Within r2SCAN (our DFT code, on a learned potential's structure, lead ang: 27, mesh ang: 28, transmission mesh ang: 130), a Σ9(114) grain boundary in Mo, second form, with S in hole 2 is found to have a RA of 1.248 fΩ m².

a Σ5(210) grain boundary in Cu with its tight atom taken out was studied in r2SCAN (CP2K, on a learned potential's structure, mesh ang: 28, transmission mesh ang: 130), where its RA equals 0.145 fΩ m².

Within r2SCAN (our DFT code, on a learned potential's structure), a Σ7(123) grain boundary in Mo with its roomy atom taken out, in a 2-fold cell is found to have a RA of 0.861 fΩ m².

Within LDA (CP2K, on a learned potential's structure), a Σ5(310) grain boundary in copper with sulfur segregated to interstitial site 1 is found to have a RA of 0.856 fΩ m².

Within r2SCAN (CP2K, on a learned potential's structure, f shell: True, mesh ang: 28, transmission mesh ang: 130), a Σ3(111) copper grain boundary modeled in a 5-fold supercell with an interstitial carbon impurity at site 1 is found to have a RA of 0.407 fΩ m².

the F-decorated Σ3(112) GB in Ir (interstitial position 1) was studied in r2SCAN (our DFT code, on a learned potential's structure), where its RA equals 0.776 fΩ m².

the O-doped Mo Σ17(530) grain boundary (interstitial positions 1 and 3 both occupied) was studied in r2SCAN (our DFT code, on a learned potential's structure), where its RA equals 1.361 fΩ m².

Within r2SCAN (our DFT code, on a learned potential's structure, mesh ang: 28, transmission mesh ang: 130), a Σ3(111) grain boundary in Cu with O in hole 3, in a 2-fold cell is found to have a RA of 1.180 fΩ m².

a (10-14) Ru grain boundary containing one O atom in each of interstitial voids 1 and 3 was studied in LDA (CP2K, on a learned potential's structure), where its RA equals 0.774 fΩ m².